At the r2SCAN level, Ta on the Zr site adjacent to Ge on the Zr site (TaZr–GeZr) in monoclinic zirconium dioxide (No. 14) (defect charge of -1) (remark: such values missed their lab check) shows an initial-state ΔBE(O 1s) vs. defect-free crystal (single atom at r = 1.5 Å from defect center) of -0.24 eV, an initial-state ΔBE(O 1s) vs. defect-free crystal (single atom at r = 1.6 Å from defect center) of -0.43 eV, an initial-state ΔBE(O 1s) vs. defect-free crystal (single atom at r = 2.3 Å from defect center) of -0.22 eV, an initial-state ΔBE(O 1s) vs. defect-free crystal (single atom at r = 2.7 Å from defect center) of 0.04 eV, an initial-state O 1s ΔBE referenced to the defect-free host (1 atom, distance to defect center 2.8 Å, algebraic minimum over 2 nonequivalent sites at that distance) of -0.10 eV and an initial-state ΔEB(O 1s) w.r.t. perfect crystal (one atom at r = 2.8 Å from defect center, higher-valued of 2 site types at this r) of -0.04 eV.
At the r2SCAN level, an interstitial Cu atom adjacent to Sc on the Hf site (Cu_i–Sc_Hf) in monoclinic hafnia (No. 14) (defect charge of 0) (remark: such values missed their lab check) shows an initial-state ΔBE(O 1s) vs. defect-free crystal (single atom at r = 3.2 Å from defect center) of -0.13 eV, an initial-state ΔBE(O 1s) vs. defect-free crystal (single atom at r = 3.6 Å from defect center) of 0.04 eV, an initial-state ΔBE(O 1s) vs. defect-free crystal (single atom at r = 5.4 Å from defect center) of 0.14 eV and an initial-state ΔBE(O 1s) vs. defect-free crystal (single atom at r = 5.7 Å from defect center) of 0.10 eV.
According to r2SCAN, Y on the Hf site adjacent to Al on the Zr site (YHf–AlZr) in HZO (No. 7) (ferroelectric orthorhombic phase with alternating (001) planes of Hf and Zr, q = -2) (remark: such values missed their lab check) has an initial-state ΔEB(O 1s) w.r.t. perfect crystal (one atom at r = 3.0 Å from defect center, higher-valued of 2 site types at this r) of -0.43 eV, an initial-state O 1s ΔBE referenced to the defect-free host (1 atom, distance to defect center 3.1 Å, algebraic minimum over 2 nonequivalent sites at that distance) of -0.83 eV, an initial-state ΔEB(O 1s) w.r.t. perfect crystal (one atom at r = 3.1 Å from defect center, higher-valued of 2 site types at this r) of -0.39 eV, an initial-state ΔBE(O 1s) vs. defect-free crystal (single atom at r = 3.4 Å from defect center) of -0.50 eV, an initial-state ΔBE(O 1s) vs. defect-free crystal (single atom at r = 3.8 Å from defect center) of -0.33 eV and an initial-state ΔBE(O 1s) vs. defect-free crystal (single atom at r = 3.9 Å from defect center) of -0.39 eV.
At the r2SCAN level, P on Ge's site next to a vacancy of O in α-quartz GeO2 (P3121) (charge -1) (remark: such values missed their lab check) shows an initial-state ΔBE(O 1s) vs. defect-free crystal (single atom at r = 0.1 Å from defect center) of -1.66 eV, an initial-state O 1s core-level binding-energy shift relative to the perfect crystal, averaged over 2 atoms 2.5 Å from the defect center of 0.12 eV, an initial-state ΔBE(O 1s) vs. defect-free crystal (single atom at r = 2.8 Å from defect center) of 0.28 eV, an initial-state Ge 2p ΔBE referenced to the defect-free host (1 atom, distance to defect center 2.8 Å, algebraic minimum over 2 nonequivalent sites at that distance) of -0.37 eV, an initial-state ΔEB(Ge 2p) w.r.t. perfect crystal (one atom at r = 2.8 Å from defect center, higher-valued of 2 site types at this r) of -0.09 eV and an initial-state ΔBE(Ge 2p) vs. defect-free crystal (single atom at r = 2.9 Å from defect center) of -2.76 eV.
According to r2SCAN, an interstitial H atom adjacent to Sn on the Ga site (H_i–Sn_Ga) in β-gallium(III) oxide (charge state 0, at the Ga site coordinated by 6 O at 1.94–2.07 Å) (remark: such values missed their lab check) has an initial-state O 1s core-level binding-energy shift relative to the perfect crystal, averaged over 2 atoms 1.7 Å from the defect center of 0.09 eV, an initial-state ΔBE(O 1s) vs. defect-free crystal (single atom at r = 2.5 Å from defect center) of 0.38 eV, an initial-state O 1s ΔBE referenced to the defect-free host (1 atom, distance to defect center 2.6 Å, algebraic minimum over 2 nonequivalent sites at that distance) of -0.66 eV, an initial-state ΔEB(O 1s) w.r.t. perfect crystal (one atom at r = 2.6 Å from defect center, higher-valued of 2 site types at this r) of 0.45 eV, an initial-state ΔBE(O 1s) vs. defect-free crystal (single atom at r = 2.8 Å from defect center) of -0.13 eV and an initial-state O 1s core-level binding-energy shift relative to the perfect crystal, averaged over 2 atoms 3.2 Å from the defect center of 0.32 eV.